Within HSE06 on r²SCAN geometries, an In atom (with a share of the trapped electrons; neighbours O at 2.06, 2.20, 2.27 and 2.54 Å; nearest metal In at 2.88 Å; 1.86 Å from the defect) at an O vacancy (charge 0; the missing O was bonded to 3 In; nearest metals In at 1.9 Å, In at 2.0 Å, In at 2.1 Å, Zn at 2.9 Å and Ga at 3.4 Å) in amorphous InGaZnO₄ quenched at 3 K/ps (remark: such values missed their lab check, which had only other elements; a learned potential made the glass; the sign means little, as η is near 1) is found to have a quadrupole coupling C_Q of ¹¹⁵In of 320 MHz and a field-gradient asymmetry η of 0.93.